{"compound": "RuBrCl5", "space_group": "C2/c, no. 15", "method": "r2SCAN+rVV10", "mean atomic spin moment of ruthenium including its induced spin density [μB]": 2}
{"compound": "FeGeOSe", "space_group": "Pca21, no. 29", "method": "r2SCAN", "heat of formation [eV per atom]": -0.67}
{"compound": "CuBiSCl2", "space_group": "Cmcm, no. 63", "method": "r2SCAN", "hole effective mass along the c axis [m0]": 1.4, "hole effective mass along b [m0]": 1.9, "a-axis hole effective mass [m0]": 2.8}
{"compound": "Zn4Mn12CN3", "space_group": "P4/mmm, no. 123", "method": "r2SCAN", "product of resistivity and electron mean free path along the least favourable axis [×10⁻¹⁶ Ω m²]": 76.4, "transport spin polarization [%]": -12}
{"compound": "Li2RbP", "space_group": "Pmmn, no. 59", "method": "r2SCAN", "magnitude of CQ(Li) [MHz]": 0.326, "highest ν_NQR(Li) [MHz]": 0.163, "phosphorus electric field gradient (Vzz) [×10²¹ V/m²]": 2.86, "electric field gradient asymmetry η at the phosphorus nucleus": 0.46}
{"compound": "Ni2La4C5", "space_group": "Pmm2, no. 25", "method": "r2SCAN", "lanthanum 5d density of states at the Fermi energy per eV per lanthanum atom": 0.71, "lanthanum 4f density of states at the Fermi energy per eV per lanthanum atom": 0.062, "nickel 3d density of states at the Fermi energy per eV per nickel atom": 0.25, "carbon 2p density of states at the Fermi energy per eV per carbon atom": 0.21}
{"compound": "CuTiSiAs", "space_group": "P4/nmm, no. 129", "method": "r2SCAN", "real permittivity ε′ at 633 nm": 5.9, "imaginary dielectric function ε2(633 nm)": 19}
{"compound": "MgRhCuAg", "space_group": "F-43m", "method": "r2SCAN", "K0 [GPa]": 130}